We ran RPBE at r²SCAN's lattice on F incorporated on the Te sublattice (FTe) in zinc blende CdTe [#216] (C2v-symmetric defect, net charge -1) and found that its mean distance from F to 2 Cd neighbours (for the defect's F, 64-site cell, one k-point) is 2.263 Å.